DFT results

crystal & space group & case & method & remark & result & experimental value \\
\hline
Sr₄CaAl₉ & R3̄m & - & r2SCAN & - & formation energy -0.29 eV/atom & - \\
RhCoCu₂Al₆ & P3m1 & Co_Al⁰ (next to 6 Al, 4 Cu and 1 Rh), 30-atom cell & r2SCAN & - & mean outward shift of the defect site's first shell of neighbours -0.034 Å; largest shift of a host atom 0.141 Å & - \\
La₂Pd₄GaAs₃ & C222 & Au_Pd (site 3 of 3), 1 in 12 & r2SCAN & - & substitution energy 0.75 eV & - \\
Zn₄SSe₃ & P4̄m2 & Cu_Zn (next to 4 Se), 1 in 16 & r2SCAN & - & lattice constant a 3.931 Å; lattice constant c 11.26 Å; mean distance from the doped site to its 4 nearest neighbours 2.399 Å; change in volume per atom -0.707 % & - \\
Ir₂AuZn₃ & P4/mmm & (110) surface, 8.7 Å film & PBEsol & - & density of states within about 0.2 eV of the Fermi level 0.578 states/eV per atom & - \\
sodium aluminum hydride (NaAlH₄) & I4₁/a & - & r2SCAN & - & lattice constant a 4.956 Å; lattice constant c 11.04 Å & a = 5.024, c = 11.353 Å (scheelite type) \\
Co₂AuCu₃Sn₆ & P312 & (112̄0) surface, 3.5 Å film & HSE06 & doubtful: it includes the strain energy of another functional's geometry & surface energy 0.91 J/m2 & - \\
Rb₂LiCoCl₆ & P3̄m1 & (112̄0) surface, 10.3 Å film & vdW-DF3-opt2 & - & electron affinity 5.14 eV & - \\